Computed values

Crystal; Space group; Case; Theory; Remark; Result
ZrMo2SiC4; P3m1; -; AM05; -; electronic density of states near the Fermi level (within about 0.2 eV) 0.340 states/eV per atom
SrCu2In5 (010); C2/m; 7.8 Å slab; LDA; -; electronic density of states near the Fermi level (within about 0.2 eV) 0.534 states/eV per atom
WPt5; R32; (10-10) surface, 6.9 Å film; LDA; -; electronic density of states near the Fermi level (within about 0.2 eV) 0.973 states/eV per atom
Rh4Zn3Sb (100); I4/mmm; 4.3 Å slab; LDA; -; electronic density of states near the Fermi level (within about 0.2 eV) 0.795 states/eV per atom
BaSrIrGa (11-20); R3m; 4.3 Å slab; r²SCAN+SOC; doubtful; electronic density of states near the Fermi level (within about 0.2 eV) 0.638 states/eV per atom
CoRhF6; R-3; -; r²SCAN+rVV10; doubtful: the run may have ended in a false, metastable or unconverged electronic or spin state; "electronic density of states near the Fermi level (within about 0.2 eV) 0.603 states/eV per atom; spin polarization near the Fermi level -96.87 %"
Mg5Zn (11-20); P-6m2; 9.4 Å slab; r²SCAN+D3(BJ); doubtful; electronic density of states near the Fermi level (within about 0.2 eV) 0.404 states/eV per atom
Sr2RhGa (11-20); R3m; 6.4 Å slab; r²SCAN; -; electronic density of states near the Fermi level (within about 0.2 eV) 0.777 states/eV per atom
Ni3AuInBi (11-20); P3m1; 8.8 Å slab; GGA-PBEsol; -; electronic density of states near the Fermi level (within about 0.2 eV) 0.702 states/eV per atom
MgScAu2Si2 (11-20); P-6m2; 4.2 Å slab; HSEsol+SOC; -; electronic density of states near the Fermi level (within about 0.2 eV) 0.502 states/eV per atom
LaCrAs2; -; slab cut parallel to the (11-20) plane, ~8 Å thick, indexed on the ordered crystal's axes, outermost La replaced by Pr; GGA-PBEsol; -; "electronic density of states near the Fermi level (within about 0.2 eV) 1.277 states/eV per atom; spin polarization near the Fermi level 75.55 %; highest spin moment of any atom 2.745 μB"
Sc2Fe3Si (10-10); P63/mmc; 8.5 Å slab; GGA-PBEsol; -; "electronic density of states near the Fermi level (within about 0.2 eV) 0.972 states/eV per atom; spin polarization near the Fermi level -16.50 %; highest spin moment of any atom 2.196 μB"